DFT results

- orthorhombic InBSbAs in #25: DFT (PBE) DOS at EF 0.519 states/eV per atom, Fermi velocity averaged over the Fermi surface 5.960 10⁵ m/s
- perovskite TlMnF3: PBEsol+U largest on-site spin moment 4.644 Bohr magnetons [experiment: ordered moment 4.9 μB (cubic perovskite, for Mn, 4.2 K, neutron diffraction)]
- TiCrCo2Sb2 in R3m: SevenNet-0 (machine-learned potential) (remark: without LO-TO splitting) highest-frequency Γ mode without LO–TO splitting 201 1/cm
- orthorhombic calcium nickel boride CaNi2B2 in #70: DFT (PBE) largest on-site spin moment 0.000 Bohr magnetons
- tetragonal SnSiO4 in #113, +0.75% biaxial strain in the (001) plane: rigid-ion Morse (force field) volume 10.2 Å³/atom
- Pb3ZrNb2O9 in Cmm2: MACE-MPA-0 (machine-learned potential) lowest q = 0 optical phonon frequency ν_opt (minus sign if imaginary) 14.18 1/cm
- ScNbS4 in P2/m, +2.25% biaxial strain in the (100) plane: rev-vdW-DF2 volume 21.3 Å³/atom
- orthorhombic SiGe in #40, -1.6% uniaxial strain along [100]: r2SCAN meta-GGA elastic strain energy 2.859 meV atom⁻¹, applied uniaxial stress (σ > 0 for tension) -2.613 GPa
- CaCu5-type LaNi5: DFT (PBEsol) a 4.922 Å, c 3.921 Å, crystal density 8.727 g/cm³, average nearest-neighbor distance 2.491 Å, distance from lanthanum to the closest atom in its first coordination shell 2.842 Å, longest La bond length in the first coordination shell 3.146 Å [experiment: a = 5.014, c = 3.983 Å (CaCu5 type), density 8.27 g/cm³ (CaCu5 type, calculated from unit cell)]
- trigonal Mo2SSe3 in #164: HSE06@PBE calculated direct gap Eg,dir 1.831 eV
- tetragonal titanium oxide TiO2 in #137, on the lattice of ZrO2: r2SCAN+rVV10 calculated electronic band gap 2.04 eV [experiment: unstrained TiO2 (phase not stated): band gap 3.2 eV (pure)]
- monoclinic CoNiGeSi in #4, -1.5% biaxial strain in the (100) plane: MS2 DOS at EF 0.458 states/eV per atom
- GeBiInTe4 in I-4m2, at 6 GPa: MACE-MPA-0 (machine-learned potential) volume 29.3 Å³/atom
- trigonal HfZrS2Se2 in #156: DFT-LDA volume 22.2 Å³/atom
- cubic mercury phosphide Hg3P2 in #224: PET-MAD-S 1.6 (machine-learned potential) volume 24.7 Å³/atom
- trigonal HfSeS in #164: PBEsol0 calculated direct gap Eg,dir 2.378 eV
- InAlO3 in R3c: GW (G0W0 from PBE) calculated direct gap Eg,dir 4.159 eV
- rhombohedral lead cadmium selenide PbCdSe2 in #166, +1.5% biaxial strain in the (0001) plane: DFT (PBEsol) elastic strain energy 2.811 meV atom⁻¹, direction-averaged in-plane stress σip (positive for tension) 1.249 GPa
- hexagonal calcium indium arsenide CaInAs in #194, on the lattice of CaAgAs: DFT (PBEsol) (remark: doubtful) density of states within about 0.2 eV of the Fermi energy 0.489 states/eV per atom
- cubic Cu-Ir-Ga compound Cu2IrGa in #225: DFT (PBEsol) crystal density 12.62 g/cm³, average nearest-neighbor distance 2.552 Å, a 5.893 Å, ⟨dNN⟩ (Ir site, 8-fold coordination) 2.552 Å
- InSc2N3 in I4/mmm: r2SCAN meta-GGA elastic stiffness c33 340.0 GPa, elastic stiffness c44 149.1 GPa, Poisson's ratio (Hill) 0.224, longitudinal sound velocity vl (polycrystalline) 8.181 km s⁻¹, aggregate shear-wave velocity VS 4.877 km s⁻¹, ΘD (elastic) 703.8 K
- Ge2C3 in R3m, on the lattice of Si2C3: DFT (PBEsol) density of states within about 0.2 eV of the Fermi energy 0.167 states/eV per atom
- trigonal AsGa3N4 in #156: PET-OMat-S+D3(BJ) (machine-learned potential) (remark: without LO-TO splitting) highest-frequency Γ mode without LO–TO splitting 622 1/cm
- spinel CdCr2S4 in Fd-3m, +1.5% biaxial strain in the (001) plane: PET-OMat-S (machine-learned potential) elastic strain energy 2.174 meV atom⁻¹, direction-averaged in-plane stress σip (positive for tension) 1.294 GPa
- tetragonal cadmium tin sulfide CdSnS2 in #99: TPSS (remark: doubtful) density of states within about 0.2 eV of the Fermi energy 0.099 states/eV per atom
- fluorite-type NiSi2, -2.25% uniaxial strain along [110]: DFT (PBE) crystal density 4.761 g/cm³, average nearest-neighbor distance 2.346 Å, distance from silicon to the closest atom in its first coordination shell 2.346 Å, longest Si bond length in the first coordination shell 2.359 Å, average lateral strain 0.817 % [experiment: unstrained NiSi2 (cubic, Fm-3m): density 4.83 g/cm³ (298 K)]
- orthorhombic Sn8S2Se3Te3 in #25: DFT (PBE) a 4.354 Å, lattice parameter b 8.703 Å, c 12.57 Å, crystal density 5.695 g/cm³, average nearest-neighbor distance 2.877 Å
- monoclinic hafnium cobalt nickel silicide HfCo2NiSi4 in #6: r2SCAN meta-GGA ⟨dNN⟩ (Co site, 10-fold coordination) 2.541 Å
- Co3NiSi4 in R3, at 3 GPa: RPBE calculated electronic band gap 0.00 eV
- kyawthuite (BiSbO4) in C2/c, -1% biaxial strain in the (001) plane: DFT (PBEsol) lowest q = 0 optical phonon frequency ν_opt (minus sign if imaginary) 60.89 1/cm, one-third of the trace of the high-frequency dielectric tensor 5.550, static refractive index n(0) averaged over directions 2.356
- Cr2O3 in R-3c, +0.5% biaxial strain in the (0001) plane: LAK magnetization M 0.00 Bohr magnetons per atom
- monoclinic Si4GeSn3 in #3: vdW-DF density of states within about 0.2 eV of the Fermi energy 0.020 states/eV per atom